Within OFR2, LaRhSi2 (100) [No. 11] (8.8 Å thin film) is found to have a work function of 2.7 eV. A (100) surface slab of BiInS2 (roughly 12 angstroms thick, using the ordered phase's crystallographic axes, outermost sulfur atoms replaced by selenium) was studied in DFT-HSE06 (remark: doubtful), where its work function equals 4.5 eV. Within DFT-PBEsol, AuCuGe2Sr (100) [No. 119] (8.7 Å thin film) is found to have a work function of 4.0 eV. Mo2RuV3 (110) [No. 123] (8.5 Å thin film) was studied in r2SCAN+SOC, where its work function equals 4.6 eV. AuSb4Sn5 (100) [No. 139] (4.2 Å thin film) was studied in optB88-vdW, where its work function equals 4.6 eV. Within DFT-PBEsol, CaF6In (001) [No. 225] (4.3 Å thin film) is found to have a work function of 9.2 eV. PtRh4Ta5 (101) [No. 123] (11.2 Å thin film) was studied in HISS, where its work function equals 4.0 eV. Within DFT-PBEsol, a (010) surface slab of As2SSc3 (ca. 8 Å thick, outermost scandium exchanged for lanthanum) is found to have a work function of 3.9 eV.